First-principles data

lithium magnesium hafnium nitride (Li$_{2}$Mg$_{4}$Hf$_{9}$N$_{14}$) (P$\bar{3}$m1, #164)
functional: r2SCAN+rVV10
formation enthalpy: -1.74 eV/atom

Li3P2 (Immm)
functional: DFT-r2SCAN
formation enthalpy: -0.64 eV/atom

nickel platinum telluride (NiPtTe$_{2}$) (R3m, #160)
functional: r2SCAN+rVV10
formation enthalpy: -0.24 eV/atom

Hg2AuNbF6 (P-31m)
functional: r2SCAN+rVV10
formation enthalpy: -2.30 eV/atom

Sc2S3 (C2/m)
functional: DFT-HSE06
formation enthalpy: -2.15 eV/atom
expt.: Sc2S3 (Fddd): formation enthalpy = -1171.5 kJ/mol (298 K)

strontium aluminum germanide (SrAlGe) (P$\bar{6}$m2, #187)
functional: DFT-r2SCAN
formation enthalpy: -0.56 eV/atom

BAsO$_{3}$ (P2$_{1}$, #4)
functional: DFT-r2SCAN
formation enthalpy: -1.89 eV/atom

manganese zinc arsenide (Mn$_{2}$ZnAs$_{2}$) (P$\bar{4}$m2, #115)
functional: r2SCAN+rVV10
formation enthalpy: -0.32 eV/atom

RbNa$_{3}$HF$_{3}$ (Pm$\bar{3}$m, #221)
functional: r2SCAN+rVV10
formation enthalpy: -2.15 eV/atom

HfMoRh2Ge2 (P21/m)
functional: DFT-r2SCAN
formation enthalpy: -0.64 eV/atom

SrZnAsF (P4/nmm)
functional: r2SCAN+rVV10
formation enthalpy: -2.14 eV/atom

sodium rhodium phosphide (NaRhP) (P4/nmm, #129)
functional: DFT-r2SCAN
formation enthalpy: -0.69 eV/atom

KSbSe$_{2}$ (C2/c, #15)
functional: r2SCAN+rVV10
formation enthalpy: -0.81 eV/atom

potassium niobium selenide (K$_{3}$NbSe$_{4}$) (Pnma, #62)
functional: r2SCAN+rVV10
formation enthalpy: -1.31 eV/atom

Ta2MoH2 (C2/c)
functional: DFT-r2SCAN
formation enthalpy: -0.16 eV/atom

MgNbC$_{2}$O$_{5}$ (P$\bar{1}$, #2)
functional: r2SCAN+rVV10
formation enthalpy: -2.01 eV/atom

barium lanthanum gallium oxide (Ba$_{2}$LaGaO$_{5}$) (Ama2, #40)
functional: DFT-r2SCAN
formation enthalpy: -2.96 eV/atom

TaSbO$_{4}$ (Cc, #9)
functional: r2SCAN+rVV10
formation enthalpy: -2.46 eV/atom

cesium tantalate (P4/nmm, #129)
functional: DFT-r2SCAN
formation enthalpy: -2.76 eV/atom

La2Au2Cd (P4/mbm)
functional: r2SCAN+rVV10
formation enthalpy: -0.78 eV/atom

calcium gallium arsenide (Ca$_{3}$Ga$_{2}$As$_{4}$) (C2/c, #15)
functional: r2SCAN+rVV10
formation enthalpy: -1.03 eV/atom

MgZnO2 (P4/mmm)
functional: DFT-HSE06
formation enthalpy: -2.11 eV/atom

AuSiBi (P2$_{1}$3, #198)
functional: DFT-r2SCAN
formation enthalpy: 0.14 eV/atom

LiAl$_{2}$ intermetallic (I4/mmm, #139)
functional: DFT-PBEsol
formation enthalpy: -0.08 eV/atom